r2SCAN run on wurtzite AlN in P63mc, Be-vacancy pair (Be_Al–Vac_Al), net spin moment: 0 μB for charge 0, 1 μB for charge -1 (remark: the spin is unsure; may be a broken-symmetry spin state) finished: generalized coordinate change ΔQ, charge states 0/-1 = 0.93 amu^½ Å, maximum atomic displacement between charge states 0 and -1 = 0.10 Å
HSE06 run on H interstitial near the interfaces of a HfO2/SiO2/Si(110) gate stack, 2.3 Å into the amorphous HfO2 from interface 3, the second interface of SiO2 with HfO2, bonded to 1 O at charge +1, bonded to 3 Hf at charge -1 (remark: one site in one model; one charge is only metastable; its depth differs with its charge; this method missed its lab check; includes rebonding) finished: offset ΔQ of the potential energy minima in the configuration coordinate diagram, +1/-1 = 12.8 amu^½ Å
HISS run on zincite (ZnO), vacancy-H pair (Vac_O–H_i), M_tot = 1 μ_B at q = +2, M_tot = 0 μ_B at q = +1, metastable state at q = +1 (remark: one charge is never the lowest (negative U); the pair isn't bound at some charges) finished: generalized coordinate change ΔQ, charge states +2/+1 = 6.02 amu^½ Å, maximum atomic displacement between charge states +2 and +1 = 0.38 Å
HISS run on β-Si3N4, Re-on-Si substitution, M_tot = 0 μ_B at q = -1, M_tot = 1 μ_B at q = -2, metastable state at q = -1 (remark: one charge is never the lowest (negative U)) finished: generalized coordinate change ΔQ, charge states -1/-2 = 2.27 amu^½ Å, maximum atomic displacement between charge states -1 and -2 = 0.15 Å
r2SCAN run on polar orthorhombic HfO2 in Pca21, Ta-on-Hf substitution, net spin moment: 1 μB for charge -4, 0 μB for charge -5 (remark: an unsure charge correction) finished: generalized coordinate change ΔQ, charge states -4/-5 = 2.50 amu^½ Å, maximum atomic displacement between charge states -4 and -5 = 0.14 Å
HISS run on diamond-cubic Ge in Fd-3m, Os on Ge's site, net spin 0 μB at charge 0 and 1 μB at charge -1 finished: generalized coordinate change ΔQ, charge states 0/-1 = 2.66 amu^½ Å, maximum atomic displacement between charge states 0 and -1 = 0.11 Å
DD-r2SCAN run on monoclinic ZrO2 in P21/c, Te-on-O substitution, O site with 4 Zr ligands, mean bond length 2.21 Å, net spin moment 1 μB when the charge is +5 and 0 μB when it is +4, metastable geometry at charge +5 (remark: it has rearranged away from the named sites; one charge is never the lowest (negative U); an unsure charge correction) finished: generalized coordinate change ΔQ, charge states +5/+4 = 3.23 amu^½ Å, maximum atomic displacement between charge states +5 and +4 = 0.21 Å
HSE06 run on interstitial H near the SiO2/GaN interfaces on both polar faces, 3.6 Å into amorphous SiO2 from interface 2, N face (000-1) of GaN against SiO2, bonded to 1 O at charge +1 and to 1 Ga at charge -1 (remark: one site in one model; includes a wider rearrangement of the stack; this method missed its lab check; includes rebonding) finished: offset ΔQ of the potential energy minima in the configuration coordinate diagram, +1/-1 = 15.6 amu^½ Å
HSE06 run on an O vacancy near the interface of Hf0.5Zr0.5O2/SiO2 on Si(001), 2.3 Å into the amorphous SiO2 from interface 3, the second interface of SiO2 with Hf0.5Zr0.5O2, at a site bonded to 2 Si (remark: one site in one model; a metastable level; includes a wider rearrangement of the stack; not converged with the cell's size; this method missed its lab check; includes rebonding) finished: offset ΔQ of the potential energy minima in the configuration coordinate diagram, +2/+1 = 16.5 amu^½ Å
r2SCAN run on bixbyite In2O3 in Ia-3, vacancy of In, on the In site with 6 O neighbours at a mean 2.19 Å, net spin 1 μB at charge 0 and 0 μB at charge -1 (remark: one charge is never the lowest (negative U)) finished: generalized coordinate change ΔQ, charge states 0/-1 = 3.36 amu^½ Å, maximum atomic displacement between charge states 0 and -1 = 0.12 Å
HSE06 run on H interstitial near the interface between HfO2/SiO2 and Si0.5Ge0.5(001) strained to Si, 0.3 Å into the Si0.5Ge0.5 from interface 1, the upper (001) face of Si0.5Ge0.5 against SiO2, bonded to 1 Ge + 1 Si at charge +1, bonded to 1 Si at charge -1 (remark: one site in one model; this method missed its lab check; includes rebonding) finished: offset ΔQ of the potential energy minima in the configuration coordinate diagram, +1/-1 = 10.6 amu^½ Å
r2SCAN run on diamond (C), substitutional Ni atom, net spin moment: 0 μB for charge +2, 1 μB for charge +1 finished: generalized coordinate change ΔQ, charge states +2/+1 = 0.92 amu^½ Å, maximum atomic displacement between charge states +2 and +1 = 0.10 Å
r2SCAN run on 4H-SiC in P63mc, interstitial Rh, net spin 2 μB at charge +1 and 1 μB at charge 0, in a metastable form at charge 0 (remark: the spin is unsure) finished: generalized coordinate change ΔQ, charge states +1/0 = 9.91 amu^½ Å, maximum atomic displacement between charge states +1 and 0 = 0.90 Å
DD-r2SCAN run on Si2N2O in Cmc21, vacancy of N, net spin 1 μB at charge 0 and 0 μB at charge -1 (remark: the same atoms are lower as another defect) finished: generalized coordinate change ΔQ, charge states 0/-1 = 2.12 amu^½ Å, maximum atomic displacement between charge states 0 and -1 = 0.25 Å
r2SCAN run on hexagonal La2O3 in P-3m1, vacant O site, O site with 6 La ligands, mean bond length 2.73 Å, net spin moment 0 μB when the charge is +2 and 1 μB when it is +1, metastable geometry at charge +2 finished: generalized coordinate change ΔQ, charge states +2/+1 = 3.84 amu^½ Å, maximum atomic displacement between charge states +2 and +1 = 0.21 Å
HSE06 run on hydrogen interstitial close to the amorphous SiO2/amorphous InGaZnO4 interface, 4.1 Å from interface 2 in a-SiO2, bonded to 1 O for q = +1 and to 1 Si for q = -1 (remark: one site in one model; one charge is only metastable; not converged with the cell's size; this method missed its lab check; includes rebonding) finished: offset ΔQ of the potential energy minima in the configuration coordinate diagram, +1/-1 = 17.2 amu^½ Å